| Compound | Symmetry | Functional | Remark | Formation enthalpy [eV/atom] |
|---|---|---|---|---|
| IrPdSi | No. 216 | HSE | doubtful: it includes the strain energy of another functional's geometry | -0.73 |